{"compound": "As2O5", "space_group": "P41212", "system": "start: HSE06", "method": "G₀W₀@HSE06", "least direct gap by G0W0 from HSE06 [eV]": 5.14, "excess of the least direct gap over the band gap by G0W0 from HSE06 [eV]": 0.00}
{"compound": "HgCd2O3", "space_group": "R-3m", "method": "G₀W₀@HSE06", "least direct gap by G0W0 from HSE06 [eV]": 1.87, "excess of the least direct gap over the band gap by G0W0 from HSE06 [eV]": 0.14}